{"compound": "tetragonal Pd8Co(100) slab", "space_group": "I4/mmm", "system": "3 Pd termination above CoPd2", "method": "r2SCAN meta-GGA", "vacuum work function [eV]": 4.6}